First-principles data

FeCoMn2 (Fm-3m) by PBEsol -> C$_{12}$ 197.8 GPa, C$_{44}$ 159.5 GPa, highest spin moment of any atom 2.275 Bohr magnetons, ν (Hill average) 0.304, longitudinal wave velocity of the polycrystalline aggregate 6.630 km/s, transverse sound velocity v$_{t}$ of the polycrystalline aggregate 3.515 km/s